First-principles data

When Ge solute in (001)-oriented Si in contact with Te at Δμ = −0.51 eV is calculated with LDA, the E$_{surf}$ is 0.801 J m-2, the distance from a phase boundary is 0.57 eV and the segregation energy (E$_{segr}$) is -0.0191 eV.